{"formula": "Y2ZnGe", "sg": "C2/m, monoclinic", "xc": "r2SCAN+D3(BJ)", "mean atomic volume [Å³/atom]": 21.9}
{"formula": "Cs2TiP2", "sg": "Ibam, orthorhombic", "case": "point defect V_Cs (q = 0), supercell of 30 atoms", "xc": "HSE06", "calculated largest energy gap near the Fermi level [eV]": 1.028, "calculated HOMO-LUMO energy gap ΔEHL [eV]": 0.000}
{"formula": "CaCo2SiP", "sg": "I4mm, tetragonal", "case": "point defect Fe_Co, on 1 of 10 sublattice sites", "xc": "SevenNet-0 (machine-learned potential)", "energy of substitution [eV]": 0.24}
{"formula": "ZrV2Ga4", "sg": "I4/mmm, tetragonal", "case": "(101) facet, d_slab = 12.0 Å", "xc": "HSE12s", "calculated energy band gap [eV]": 0.00}
{"formula": "Sc2Ag2Al", "sg": "Cmmm, orthorhombic", "xc": "OFR2", "N(E) within ~0.2 eV of EF [states/eV per atom]": 0.804}
{"formula": "titanium monoaluminide (TiAl)", "sg": "Pmma, orthorhombic", "xc": "MACE-MPA-0 (machine-learned potential)", "formation energy per atom [eV/atom]": -0.34, "measured": "TiAl (γ, P4/mmm): formation enthalpy -75.32 kJ/mol (300 K)"}
{"formula": "VAu3", "sg": "P4/nmm, tetragonal", "case": "(110) facet, d_slab = 8.8 Å", "xc": "PBEsol", "workfunction [eV]": 4.99}
{"formula": "geikielite (magnesium metatitanate)", "sg": "R-3, rhombohedral", "xc": "HSE06", "calculated largest energy gap near the Fermi level [eV]": 5.297, "calculated HOMO-LUMO energy gap ΔEHL [eV]": 5.297, "measured": "band gap 3.7 eV (298 K)"}
{"formula": "Ni2SnSb", "sg": "P-6m2, hexagonal", "case": "(11-20) facet, d_slab = 7.8 Å", "xc": "HSE12s", "workfunction [eV]": 4.77}
{"formula": "NbWTi2C4", "sg": "C2/m, monoclinic", "xc": "MACE-MPA-0 (machine-learned potential)", "mean atomic volume [Å³/atom]": 10.5}
{"formula": "K2LaO6At", "sg": "Fm-3m, cubic", "xc": "PBEsol", "incompressibility [GPa]": 105}
{"formula": "InGa5Se5S", "sg": "Cm, monoclinic", "xc": "r2SCAN-L", "remark": "doubtful: it includes the strain energy of another functional's geometry", "formation energy per atom [eV/atom]": -0.66}
{"formula": "Mo3GaB3", "sg": "Imm2", "xc": "HSE06", "calculated energy band gap [eV]": 0.00}
{"formula": "Hf2NbC3", "sg": "P-3m1", "case": "neutral Hf vacancy, 24-atom cell, from the pure elements", "xc": "HSE06", "remark": "doubtful: it includes the strain energy of another functional's geometry", "formation enthalpy [eV]": 8.95}
{"formula": "Au5Al", "sg": "P-62m", "case": "(10-10) surface, 17.2 Å film", "xc": "r2SCAN", "N(E) within ~0.2 eV of EF [states/eV per atom]": 0.328}
{"formula": "Ta2GaC MAX phase", "sg": "P6_3/mmc, hexagonal", "case": "point defect Re_Ta, on 1 of 16 sublattice sites", "xc": "r2SCAN", "lattice parameter a [angstrom]": 3.113, "c-axis lattice parameter [angstrom]": 13.42, "doped-site bond distance d_avg, averaged over the 3 nearest neighbours [angstrom]": 2.134, "relative change in volume per atom [%]": -0.615}